Computed values

r2SCAN run on Ba2Pd2Au15 in R-3m finished: resistivity times mean free path along worst axis = 22.4 ×10⁻¹⁶ Ω m²
r2SCAN run on Ca2Ni4RhGe3 in #115 finished: resistivity times mean free path along worst axis = 28.5 ×10⁻¹⁶ Ω m², spin polarisation of current = 17 %
r2SCAN run on HfNbRh6 in #123 finished: resistivity times mean free path along worst axis = 11.0 ×10⁻¹⁶ Ω m²
r2SCAN+rVV10 run on Y4SnBiSe2 in #10 finished: resistivity times mean free path along worst axis = 28.9 ×10⁻¹⁶ Ω m²
r2SCAN run on Sr2IrPdGa4 in #38 finished: resistivity times mean free path along worst axis = 26.7 ×10⁻¹⁶ Ω m²
r2SCAN+rVV10 run on Ba2SiP3 in #64 finished: resistivity times mean free path along worst axis = 184 ×10⁻¹⁶ Ω m²
r2SCAN run on LaScZn17 in #160 finished: resistivity times mean free path along worst axis = 21.4 ×10⁻¹⁶ Ω m²
r2SCAN run on Rh2Zn5 in #166 finished: resistivity times mean free path along worst axis = 19.9 ×10⁻¹⁶ Ω m²
r2SCAN run on Ba3Sn5 in Cmcm finished: resistivity times mean free path along worst axis = 49.8 ×10⁻¹⁶ Ω m²
r2SCAN+rVV10 run on NaTl3Sb2Te6 in C2/m finished: resistivity times mean free path along worst axis = 48.5 ×10⁻¹⁶ Ω m²
r2SCAN run on TiVS3 in #11 finished: resistivity times mean free path along worst axis = 263 ×10⁻¹⁶ Ω m²
r2SCAN run on HfZr4 in #74 finished: resistivity times mean free path along worst axis = 16.4 ×10⁻¹⁶ Ω m²